First-principles data

Formula	Symmetry	System	Functional	Remark	Result
HfO₂ (polar orthorhombic Pca2₁) doped with Sc on 6.25% of the cation sublattice and charge-balanced by vacancies on 1.56% of O sites	-	ε_biax = +2%, (111) film, one Hf₃₀Sc₂O₆₃ SQS, monodomain, axes: 1 long, 3 along P (P = 0 in fluorite)	PBEsol	not checked against measurements	elastic constant C44 77 GPa; elastic constant C55 63 GPa; elastic constant C66 103 GPa
polar orthorhombic (Pca21) HfO2 with Ca on 3.12% of the cation sites, compensating vacancies on 1.56% of the O sites and uncompensated vacancies on 1.56% of the O sites	-	stress-free, one quasi-random Hf31CaO62 cell, uniform polarization reversal with the polar and spacer layers swapping roles	r²SCAN+rVV10	-	transition-state volume per cation 33.18 Å^3; computed electronic band gap (at the transition state) 1.84 eV
4H-SiC	P6₃mc	Cu on the Si site (Cu_Si), 4H polytype, charge 0, spin 3/2, on the hexagonal site of Si, about C3v symmetry, nucleus: Si with 4 C at 1.86 to 1.90 Å, 3.1 Å from the atom with the most spin, mean of 3 alike	HSE06	the isotropic part lacks core polarization	²⁹Si principal hyperfine coupling constant (smallest in magnitude) 3.40 MHz; ²⁹Si principal hyperfine coupling constant (intermediate in magnitude) 5.07 MHz; ²⁹Si HF tensor principal value A_ii (largest in magnitude) 5.15 MHz
La₂TeI₂	R-3m	geometry optimized at the r²SCAN level	PBEsol	without dispersion, so weakly bound layers or chains may lie too far apart	average Fermi velocity 4.33 ×10⁵ m/s
gas-phase ion-pair formation e⁻ + PhPO3H2 → C6H6O2P⁺ (SMILES O=[P](O)c1ccccc1) + OH⁻ + e⁻	-	parent molecule: phenylphosphonic acid	ωB97M-V//ωB97X-D3(BJ)	not checked against measurements	reaction threshold energy from thermochemistry at 0 K 10.21 eV
amorphous In-Zn mixed oxide with a molar In-to-Zn ratio of 1:1	-	O atom (of a hydroxyl; neighbours Zn at 2.06 Å (which has 4 O), In at 2.28 Å (6 O), In at 2.29 Å (6 O); H at 0.972 Å; 0.97 Å from the defect) at interstitial H (charge +1; as a hydroxyl; nearest metals Zn at 2.5 Å, In at 2.6 Å, In at 2.6 Å, Zn at 2.6 Å and Zn at 2.9 Å)	HSE06 ΔSCF on r²SCAN geometries	a learned potential made the glass; includes a lasting rearrangement of the glass; without the cell's charged background, about 0.2 eV higher per unit of positive charge	O 1s BE shift vs. mean O BE of the defect-free film 1.72 eV
surface product of Ru(tmm)(CO)₃ + O-H* → O-Ru(CO)₃(tmm·H)* on a-TiO₂ with 4.1 OH sites per square nanometer	-	reaction Ru(CO)3(tmm·H)* + H2 → RuH(CO)3* + tmm·H2, slab cell with a surface area of 1.46 nm²	ωB97M-V//r²SCAN+rVV10	not checked against measurements; one patch of a glass that a learned potential made	activation barrier relative to the adsorbed state 1.60 eV; apparent activation energy relative to the separated reactants 1.49 eV; reaction energy before product desorption, relative to the separated reactants -0.90 eV; ΔE, separated reactants → separated products 0.84 eV; energy of the separated products relative to the separated reactants, with surface annealing 0.22 eV; by-product desorption energy 1.74 eV
(CH₃)₃CNH_ads → (CH₃)₃CN_ads + H_ads on aluminum-terminated Al₃Ta(110)	-	-	rev-vdW-DF2	not checked against measurements	Δ_rE for separately adsorbed species 0.34 eV
Pca21-phase ZrO₂ doped with 6.25% La and 6.25% Al (cation-site basis) and containing 3.12% compensating O vacancies (O-site basis)	-	zero stress, one Zr₂₈La₂Al₂O₆₂ special quasirandom structure (SQS)	PBEsol	not checked against measurements; the polar phase is strongly distorted	bulk modulus (Voigt–Reuss–Hill average) 179 GPa; Hill-averaged shear modulus 72 GPa
vapor-phase Sn(NH₂)₂ splitting into neutral Sn(NH₂) and NH₂ fragments	-	-	PBE0-D3(BJ)//ωB97X-D3(BJ)	not checked against measurements	bond dissociation energy D_0 3.12 eV
antipolar orthorhombic (Pbca) Hf0.5Zr0.5O2 with Ga on 6.25% of the cation sites and compensating vacancies on 1.56% of the O sites	-	clamped to the polar phase's (111) plane at -3% biaxial strain, in its own lowest orientation, one quasi-random Hf15Zr15Ga2O63 cell	r²SCAN+rVV10	-	mean Ga charge state from Bader partitioning, positive for electron loss 2.01 e; mean Hf charge state from Bader partitioning, positive for electron loss 2.72 e; mean Zr charge state from Bader partitioning, positive for electron loss 2.68 e; mean O charge state from Bader partitioning, positive for electron loss -1.35 e
the gas-phase reaction MoO2Cl2(NCMe) → MoO2Cl2 + MeCN	-	NCMe: acetonitrile	ωB97M-V//PBE0-D3(BJ)	this method missed its lab check	bond strength as the dissociation enthalpy at T = 298 K 33.8 kJ mol⁻¹; ΔG (298 K, 1 bar) -6 kJ mol⁻¹; ΔG (500 K, 1 bar) -36 kJ mol⁻¹; ΔG (700 K, 1 bar) -66 kJ mol⁻¹